Formula	Space group	Case	Theory	Remark	Result
HCHO_ads → CH2_ads + O_ads on silicon-terminated Mo5Si3(110)	-	-	harmonic transition-state theory on optB88-vdW//rev-vdW-DF2	the same calculation in rev-vdW-DF2 missed its lab check on barriers	log10 of the forward rate constant in s⁻¹ at 200 °C 3.4; log10 of the forward rate constant in s⁻¹ at 300 °C 5.2; log10 of the forward rate constant in s⁻¹ at 400 °C 6.5; 300 °C reverse rate constant per site at unit coverages, log10(k/s⁻¹) -4.5; log10 of the probability of reaction per surface impingement from the gas at 300 °C 0.0
gas-phase dissociative electron attachment e⁻ + Rh(allyl)(CO) → Rh(CO) + allyl⁻	-	-	ωB97M-V//ωB97X-D3(BJ)	not checked against measurements; unsure, as CCSD(T) disagrees	thermochemical threshold at 0 K 2.22 eV
two-atom system of uncharged Sn and Os in free space	-	tin projectile, osmium target at rest, energies in the laboratory system, classical scattering by the repulsive branch of the lowest state identified	scalar-relativistic r2SCAN	not checked against measurements	nuclear stopping cross section per target atom at a projectile energy of 162 eV 428 eV Å²; nuclear stopping cross section per target atom at a projectile energy of 487 eV 841 eV Å²; nuclear stopping cross section per target atom at a projectile energy of 1624 eV 1620 eV Å²; nuclear stopping cross section per target atom at a projectile energy of 4872 eV 2750 eV Å²
gas-phase reaction [CuH]2 → 2 CuH	-	-	r2SCAN-D4//PBE0-D3(BJ)	not checked against measurements	298 K dissociation enthalpy 145.0 kJ mol⁻¹
InGaZnO4 (amorphous, low density, 5.53 g/cm³)	-	H atom (of a hydroxyl; nearest O at 0.970 and 2.24 Å; its O has In at 2.26 Å (which has 6 O), In at 2.30 Å (6 O), In at 2.46 Å (6 O)) at interstitial H (charge -1; as a hydroxyl; nearest metals In at 2.5 Å, In at 2.7 Å, Zn at 2.7 Å, In at 2.7 Å and In at 2.9 Å)	HSE06 on r2SCAN geometries	such values missed their lab check, which had only other elements; a learned potential made the glass; metals trap two of the electrons, and in HSE06 such forms are almost never as stable as charge +1; includes a lasting rearrangement of the glass	quadrupolar coupling C_Q(²H) 0.290 MHz; asymmetry parameter η of the electric field gradient tensor 0.06
solid Nb(dmamp)2(NtBu)Cl	-	hypothetical P21/c molecular crystal with 4 formula units in the primitive cell, packing taken from the Ta analog	rev-vdW-DF2	-	average Nb–Cl bond length 2.456 Å; average Nb–N bond length 2.278 Å; average Nb–O bond length 1.960 Å; minimum intermolecular C–H distance 2.69 Å; nearest H–H distance between neighbouring molecules 2.20 Å; minimum intermolecular O–H distance 2.67 Å
nitrogen incorporated in place of oxygen in the amorphous Ga2O3 network	-	mean over sites, Fermi level at the conduction band minimum, against ½N2 and ½O2	HISS	a learned potential made the glass; not checked against measurements, and a related check on crystals missed; a single hole may be bound too weakly	energy of formation for charge state 0 4.77 eV
wurtzite ZnO	P63mc, hexagonal	O vacancy defect adjacent to interstitial H (Vac_O–H_i), total spin moment of 0 μB in the +3 charge state and 1 μB in the +2 charge state, with a metastable structure in the +3 charge state	HISS	one charge is never the lowest (negative U); the pair isn't bound at some charges; one vibration describes it poorly; from an extrapolated curve; such barriers missed their lab check, and real ones can be far lower	E_b,n (classical, CC diagram, q = +3 before capture) 0.04 eV; Marcus activation energy for electron capture by the defect in charge state +3 0.02 eV; Marcus barrier height for hole trapping at the defect with charge +2 0.07 eV
wurtzite-type AlN with gadolinium substituted on 8.33% of the cation sites	-	biaxially strained (+1%) (0001) film, single Al44Gd4N48 SQS, coherent polarization reversal through the layered hexagonal phase	DFT-r2SCAN	-	spontaneous polarisation along c, taken as half the switched charge 122.3 μC/cm2
In-Ga-Zn oxide (amorphous, 1:3:2 metal atomic ratio)	-	Ga atom (neighbours O at 1.86, 1.93, 1.96 and 2.06 Å; H at 1.76 and 2.15 Å; nearest metal Zn at 2.86 Å; 1.76 Å from the defect) at an O vacancy holding two H (charge 0; as two H on metals; the missing O was bonded to 2 In and 1 Ga; nearest metals In at 1.8 Å, Ga at 1.8 Å, In at 2.3 Å, Ga at 3.1 Å and Ga at 3.2 Å)	LAK on r2SCAN geometries	such values missed their lab check; a learned potential made the glass	NQCC C_Q for Ga-71 -8.1 MHz; asymmetry parameter η of the electric field gradient tensor 0.50
hexagonal La2O3	-	substitutional Al impurity at the La site (Al_La), charge +1, spin 1/2, about Cs symmetry, nucleus: La with 7 O at 2.34 to 2.80 Å, 2.8 Å from the atom with the most spin, mean of 2 alike	DFT-HSE06	-	N↑ − N↓ in the atom's Voronoi cell -0.005 electrons; l = 1 component of the spin population in the atom's PAW sphere -0.001 electrons; N_d↑ − N_d↓ in the atom's PAW sphere -0.002 electrons; f component of the site's PAW-sphere spin magnetisation -0.001 electrons
self-trapped hole center in the peroxide configuration (q = +2) in amorphous In-Ga-Zn oxide (1:1:2 cation ratio)	-	on atoms within a few Å of an O site at the top of the valence band, originally bonded to Zn at 1.95 Å, Zn at 2.02 Å, In at 2.12 Å, In at 2.35 Å, Fermi level at the conduction band minimum, against the perfect film	DFT-r2SCAN	a learned potential made the glass; not checked against measurements, and a related check on crystals missed; one site in one model; the holes would rather be in the valence band	energy of formation for charge state +2 3.43 eV
Si-substituted GaAs (F-43m, 3.12% Si occupancy on the Ga site, 6.9×10²⁰ cm⁻³)	-	neutral dopants in a periodic supercell, undoped r2SCAN lattice parameters, without SOC	LAK on r2SCAN geometries	not checked against measurements	band velocity at E_F normalised to the undoped value after correction for band folding by the dopant array 0.99; spectral weight retained by the unfolded band at E_F 80 %; contribution of silicon orbitals to the band on the Fermi surface (FS) 7.1 %; site-projected band weight at the Fermi surface (replaced atom, before doping) 1.9 %
low quartz (SiO2)	-	substitutional B impurity at the Si site adjacent to interstitial H (B_Si–H_i), charge +1, spin 1/2, about C1 symmetry, nucleus: O with 2 Si at 1.60 to 1.64 Å, 2.63 Å from the atom with the most spin	DFT-HSE06	HSE06, which gave the structure, may spread the hole too far	isotropic ¹⁷O hyperfine constant A_iso -9.49 MHz; axial component of the ¹⁷O hyperfine tensor, (A∥ − A_iso)/2 -7.13 MHz; ¹⁷O quadrupole coupling constant -5.53 MHz; η_Q 0.22; N↑ − N↓ in the atom's Voronoi cell 0.038 electrons; net s-electron spin within the atom's projector augmented-wave sphere 0.001 electrons
clean (100) surface of TiN	-	C atom (bonded to O and 2 C, and to Ti of the surface) of intact adsorbed acetone, surface concentration Γ = 0.86 nm⁻²	r2SCAN ΔSCF on r2SCAN+rVV10 geometries	its lab check passed, but had no case like this	C 1s core-electron binding energy (CEBE) from E_F on a scale anchored to one measured line 284.73 eV
amorphous In-Zn oxide (In:Zn = 1:1)	-	O atom (bonded to 3 In and 1 Zn; 3.52 Å from the defect) at an O vacancy (charge +2; the missing O was bonded to 4 In; nearest metals In at 2.1 Å, In at 2.3 Å, In at 2.3 Å, In at 2.6 Å and Zn at 3.0 Å)	DFT-r2SCAN	such values missed their lab check; a learned potential made the glass	C_Q (e²qQ/h) of ¹⁷O -2.55 MHz; asymmetry parameter η of the electric field gradient tensor 0.53